Task: estimate the r2SCAN+U result for KFeO2 (Pbca, No. 61).
Answer: elastic shear modulus 26 GPa and Young's modulus (Y) 69 GPa

Task: estimate the r2SCAN result for MoSi (P-6m2, No. 187).
Answer: elastic shear modulus 108 GPa and Young's modulus (Y) 276 GPa

Task: estimate the r2SCAN+rVV10 result for Ru2TiSn (I4/mmm).
Answer: elastic shear modulus 125 GPa and Young's modulus (Y) 317 GPa

Task: estimate the r2SCAN+rVV10 result for Na3Bi4O4Cl7 (I4/mmm).
Answer: elastic shear modulus 24 GPa and Young's modulus (Y) 61 GPa

Task: estimate the PBEsol result for ScZr2 (P6/mmm, No. 191).
Answer: elastic shear modulus 53 GPa and Young's modulus (Y) 131 GPa

Q: What does r2SCAN give for CuInSeS (I212121)?
A: The elastic shear modulus is 25 GPa and the Young's modulus (Y) is 67 GPa.

Task: estimate the r2SCAN result for YSb3Se6 (Pmn21).
Answer: elastic shear modulus 9 GPa and Young's modulus (Y) 24 GPa

Task: estimate the r2SCAN result for RaAu (Pm-3m, No. 221).
Answer: elastic shear modulus 12 GPa and Young's modulus (Y) 33 GPa